At the r2SCAN meta-GGA level, Ba12MgAu6 (No. 204) shows a field gradient Vzz (Mg) of 0.17 ×10²¹ V/m² and a field gradient's asymmetry (Mg) of 0.17.